{"formula": "MgTiMoO6", "sg": "#143", "xc": "HSE06, on the structure from r2SCANh, of the electrons alone, at long wavelengths", "refractive index in HSE06": 2.117, "birefringence in HSE06": 0.435}
{"formula": "Be5CO5", "sg": "#44", "xc": "r²SCAN", "calculated band gap [eV]": 3.02}
{"formula": "Ca4ZnAl2Si3Te2", "sg": "#160", "xc": "HSE", "magnetic moment [μB per atom]": 0.00}
{"formula": "NiAlSi(011) surface", "sg": "#46", "case": "ISPIN = 1", "xc": "r²SCAN", "surface energy [J/m²]": 1.27}